Simulation summary

formula; space group; method; formation enthalpy [eV atom⁻¹]
Ti8SnGe16O47; P1, no. 1; HSE06; -2.10